compound, system, functional, remark, result
methylated amorphous SiO2 with 2.8 Si-CH3/nm² and 1.4 OH/nm² (model of SiOCH), "(ethylcyclopentadienyl)(pyrrolyl)ruthenium adsorbed on a full inhibitor layer of bis(dimethylamino)dimethylsilane (bound by SiMe2(NMe2)2 + H* → SiC4H12N* + C2H7N; 0.7 per nm²), 1.45 nm² cell, gas at 10 Pa", transition-state theory on optB88-vdW//r²SCAN+rVV10, not checked against measurements; one patch of a glass that a learned potential made; the slab may have a lower form; with estimated vibrations, "log10 of the fractional coverage of physisorbed or chemisorbed intact molecules in equilibrium with the gas at 250 °C, not counting reactions -6.0"
amorphous Al2O3 with 7.2 OH per nm², "Mo(CO)6 adsorbed on a full inhibitor layer of butanoic acid (bound by nPrCOOH + OH* → C4H7O2* + H2O; 4.5 per nm²), less one molecule per cell,, 1.11 nm² cell, gas at 10 Pa", transition-state theory on optB88-vdW//r²SCAN+rVV10, not checked against measurements; one patch of a glass that a learned potential made; the reference layer relaxed to a lower form; the slab has a lower form; with estimated vibrations, "log10 of the fractional coverage of physisorbed or chemisorbed intact molecules in equilibrium with the gas at 250 °C, not counting reactions -2.8"
"W (110), bare", "pentakis(dimethylamido)tantalum adsorbed on a full inhibitor layer of (dimethylamino)trimethylsilane (bound by SiMe3(NMe2) → SiC5H14N* + ½ H2; 2.0 per nm²), less one molecule per cell,, 1.48 nm² cell, gas at 10 Pa", transition-state theory on rev-vdW-DF2//r²SCAN+rVV10, not checked against measurements; its electronic state is in doubt; with estimated vibrations, "log10 of the fractional coverage of physisorbed or chemisorbed intact molecules in equilibrium with the gas at 250 °C, not counting reactions -5.7"
"Mo (110), bare", "1-hexyne adsorbed, 1.12 nm² cell, gas at 10 Pa", transition-state theory on rev-vdW-DF2//r²SCAN+rVV10, this method missed its lab check on desorption, "log10 of the fractional coverage of physisorbed or chemisorbed intact molecules in equilibrium with the gas at 250 °C, not counting reactions 0.0"
β-Si3N4(0001) with 6.0 OH/nm² and 6.0 NH/nm², "acetic acid adsorbed, 1.50 nm² cell, gas at 10 Pa", transition-state theory on optB88-vdW//r²SCAN+rVV10, not checked against measurements; the slab has a lower form, "log10 of the fractional coverage of physisorbed or chemisorbed intact molecules in equilibrium with the gas at 250 °C, not counting reactions -5.2"
amorphous HfO2 surface with an OH density of 6.7 nm⁻², "dimethylbis(methylcyclopentadienyl)hafnium adsorbed on a full inhibitor layer of aniline (bound by aniline + OH* → C6H6N* + H2O; 4.2 per nm²), 1.19 nm² cell, gas at 10 Pa", transition-state theory on optB88-vdW//r²SCAN+rVV10, not checked against measurements; crowded by its periodic images; one patch of a glass that a learned potential made; with estimated vibrations, "log10 of the fractional coverage of physisorbed or chemisorbed intact molecules in equilibrium with the gas at 250 °C, not counting reactions -6.1"
clean TiN(100), "W(CO)6 adsorbed on a full inhibitor layer of butanethiol (bound by BuSH → C4H9S* + ½ H2; 5.6 per nm²), less one molecule per cell,, 1.78 nm² cell, gas at 10 Pa", transition-state theory on r²SCAN+rVV10, not checked against measurements; a structure isn't fully relaxed; the reference layer relaxed to a lower form; with estimated vibrations, "log10 of the fractional coverage of physisorbed or chemisorbed intact molecules in equilibrium with the gas at 250 °C, not counting reactions -8.9"
"Si(100)-2×1:H, with a single H on every dimer atom", "MoO2Br2 adsorbed, 1.18 nm² cell, gas at 10 Pa", transition-state theory on optB88-vdW//r²SCAN+rVV10, not checked against measurements, "log10 of the fractional coverage of physisorbed or chemisorbed intact molecules in equilibrium with the gas at 250 °C, not counting reactions -8.5"
"Ru (0001), bare", "methoxo(methyl)bis(methylcyclopentadienyl)hafnium adsorbed on a full inhibitor layer of 3-hexyne (bound by hexyne → C6H9* + ½ H2; 3.2 per nm²), 1.57 nm² cell, gas at 10 Pa", transition-state theory on optB88-vdW//r²SCAN+rVV10, not checked against measurements; with estimated vibrations, "log10 of the fractional coverage of physisorbed or chemisorbed intact molecules in equilibrium with the gas at 250 °C, not counting reactions -6.8"
"Co (0001), bare", "MoO2Cl2 adsorbed on a full inhibitor layer of 3-hexyne (bound by hexyne → C6H9* + ½ H2; 3.4 per nm²), 1.47 nm² cell, gas at 10 Pa", transition-state theory on optB88-vdW//r²SCAN+rVV10, not checked against measurements; with estimated vibrations, "log10 of the fractional coverage of physisorbed or chemisorbed intact molecules in equilibrium with the gas at 400 °C, not counting reactions -10.4"
"Cu (111), bare", "RuO4 adsorbed on a full inhibitor layer of hexanethiol (bound by HexSH → C6H13S* + ½ H2; 6.1 per nm²), less one molecule per cell,, 1.48 nm² cell, gas at 10 Pa", transition-state theory on rev-vdW-DF2//r²SCAN+rVV10, not checked against measurements; with estimated vibrations, "log10 of the fractional coverage of physisorbed or chemisorbed intact molecules in equilibrium with the gas at 250 °C, not counting reactions 0.0"
GaN(0001) with θ(OH) = 0.75 and θ(H2O) = 0.25 per top-layer Ga atom, "aniline adsorbed, 1.05 nm² cell, gas at 10 Pa", transition-state theory on rev-vdW-DF2//r²SCAN+rVV10, not checked against measurements; the polar slab has an unscreened field; the slab has a lower form, "log10 of the fractional coverage of physisorbed or chemisorbed intact molecules in equilibrium with the gas at 250 °C, not counting reactions -7.6"
amorphous TiO2 with 4.1 OH per nm², "tricarbonyl(trimethylenemethane)ruthenium adsorbed on a full inhibitor layer of ethanol (bound by EtOH + OH* → C2H5O* + H2O; 4.1 per nm²), less one molecule per cell,, 1.46 nm² cell, gas at 10 Pa", transition-state theory on optB88-vdW//r²SCAN+rVV10, not checked against measurements; one patch of a glass that a learned potential made; with estimated vibrations, "log10 of the fractional coverage of physisorbed or chemisorbed intact molecules in equilibrium with the gas at 250 °C, not counting reactions -6.7"
amorphous Ta2O5 with 4.7 OH per nm², "H2O adsorbed on a full inhibitor layer of trimethoxy(propyl)silane (bound by Si(nPr)(OMe)3 + H* → SiC5H13O2* + CH4O; 1.6 per nm²), 1.27 nm² cell, gas at 10 Pa", transition-state theory on ωB97M-V//r²SCAN+rVV10, r2SCAN+rVV10 missed its lab check on layers' densities and losses; one patch of a glass that a learned potential made; the slab has a lower form, "log10 of the fractional coverage of physisorbed or chemisorbed intact molecules in equilibrium with the gas at 250 °C, not counting reactions -7.0"
"Pt (111), bare", "HfCl4 adsorbed on a full inhibitor layer of bis(dimethylamino)dimethylsilane (bound by SiMe2(NMe2)2 → SiC6H17N2* + ½ H2; 1.2 per nm²), 1.67 nm² cell, gas at 10 Pa", transition-state theory on optB88-vdW//r²SCAN+rVV10, not checked against measurements; with estimated vibrations, "log10 of the fractional coverage of physisorbed or chemisorbed intact molecules in equilibrium with the gas at 250 °C, not counting reactions 0.0"
"Cu2O(100) with bridging OH at an areal density of 5.6/nm², standing in for copper's native oxide", "acetic acid adsorbed, 1.43 nm² cell, gas at 10 Pa", transition-state theory on rev-vdW-DF2//r²SCAN+rVV10, not checked against measurements, "log10 of the fractional coverage of physisorbed or chemisorbed intact molecules in equilibrium with the gas at 250 °C, not counting reactions -6.1"